a MnFeO₂(001) slab (I4₁/amd) (d_slab = 8.9 Å) was studied in PET-OMat-S (machine-learned potential), where its E_surf equals 0.69 J/m².

a PbCdSeTe(112̄0) slab (R3m) (d_slab = 4.3 Å) was studied in rev-vdW-DF2, where its E_surf equals 0.27 J/m².

a SrPd₂P₂(100) slab (I4/mmm) (d_slab = 4.2 Å) was studied in PET-MAD-S 1.6 (machine-learned potential), where its E_surf equals 0.84 J/m².

a Ti₂PBr(112̄0) slab (P6̄m2) (d_slab = 8.4 Å) was studied in SevenNet-l3i5 (machine-learned potential), where its E_surf equals 0.88 J/m².

an ordered Mg₀.₅Zn₀.₅O(100) slab (Pmn2₁) (d_slab = 4.9 Å) was studied in PW91 (remark: doubtful: it includes the strain energy of another functional's geometry), where its E_surf equals 1.33 J/m².

Within DFT-r2SCAN, the (100) surface of CoCuGe2 (Pmn21) (5.2 Å film) is found to have an E_surf of 1.40 J/m².

a TiNbCN(010) slab (C2/m) (d_slab = 4.6 Å) was studied in DFT-PBEsol, where its E_surf equals 3.28 J/m².

Within DFT-PBE, a MnP-type ZrTe(001) slab (d_slab = 3.5 Å) is found to have an E_surf of 1.05 J/m².

Within DFT-PBEsol, a CuAu-type NaBi(110) slab (d_slab = 9.6 Å) is found to have an E_surf of 0.33 J/m².

The (0001) surface of trigonal Te (P3121) (7.9 Å film) was studied in PET-MAD-S 1.6 (machine-learned potential), where its E_surf equals 0.52 J/m².

Within PET-MAD-S 1.6 (machine-learned potential), a ThRhSi₃(100) slab (I4mm) (d_slab = 4.2 Å) is found to have an E_surf of 1.30 J/m².

Within PET-OMAD-S (machine-learned potential), a θ-Al₂O₃(001) slab (d_slab = 22.0 Å) is found to have an E_surf of 1.67 J/m². As measured, Al2O3 (phase not stated) has a mean surface energy of 0.905 J/m² (face).

a La₃Ni₂B₂N₃(100) slab (I4/mmm) (d_slab = 3.7 Å) was studied in DFT-PBE (remark: doubtful: it includes the strain energy of another functional's geometry), where its E_surf equals 1.28 J/m².

an Ir₂Cu(101) slab (I4/mcm) (d_slab = 8.8 Å) was studied in PET-OMAD-S (machine-learned potential), where its E_surf equals 1.67 J/m².

Within DFT-PBEsol, the (100) surface of Mg4ZnO5 (C2/m) (8.6 Å film) is found to have an E_surf of 3.13 J/m².

a Cu₂CdSn(112̄0) slab (P6̄m2) (d_slab = 4.2 Å) was studied in PET-MAD-S 1.6 (machine-learned potential), where its E_surf equals 0.93 J/m².

Within DFT-PBE, a GaAlNAs(112̄0) slab (P3m1) (d_slab = 5.3 Å) is found to have an E_surf of 0.30 J/m².

Within DFT-PBE, a Ti₂HfCN₂(110) slab (I4/mmm) (d_slab = 8.9 Å) is found to have an E_surf of 1.18 J/m².

The (11-20) surface of GaAlO3 (R3m) (9.2 Å film) was studied in DFT-PBEsol, where its E_surf equals 1.54 J/m².

Within DFT (LDA), a B1 RbCl(001) slab (d_slab = 9.8 Å) (remark: doubtful: it includes the strain energy of another functional's geometry) is found to have an E_surf of 0.17 J/m².

a GeSi₂C₂Sn(010) slab (Cm) (d_slab = 5.1 Å) was studied in vdW-DF-C09 (remark: doubtful: it includes the strain energy of another functional's geometry), where its E_surf equals 1.70 J/m².

Within SevenNet-l3i5 (machine-learned potential), an ordered MnSi₀.₅Ge₀.₅(001) slab (P2₁) (d_slab = 4.6 Å) is found to have an E_surf of 1.49 J/m².

a Mg₃Au(0001) slab (P6₃/mmc) (d_slab = 12.9 Å) was studied in DFT-PBE, where its E_surf equals 0.87 J/m².

Within DFT-PBEsol, a GaAl₄As₃Sb₂(112̄0) slab (R3m) (d_slab = 4.2 Å) is found to have an E_surf of 0.54 J/m².